DFT results

Q: What does r²SCAN give for Co4Ag3Al7 in P3m1?
A: The density of electronic states g(E) within roughly 0.4 eV on either side of the Fermi level is 0.420 states/eV per atom, the spin polarization around the Fermi energy is -31.41 % and the max. atomic spin moment ms is 1.624 μB.